monoclinic InSSb (Cm, No. 8), sheet, 1 monolayer by HSE06+D3 → cleavage energy 0.51 J/m^2
Co5Te6 (R-3), (10-11) surface, 10.8 Å film by r2SCAN meta-GGA → surface energy 0.61 J/m^2
CsBeCl3 (C2/m), Se substituting for Cl (3-fold site), 1 in 18 by PET-OMat-S (machine-learned potential) → substitution energy E_sub 2.78 eV
cubic P2Sn (Pa-3, No. 205) by GGA-PBEsol → density of states N(E) averaged over approximately EF ± 0.4 eV 0.236 states/eV per atom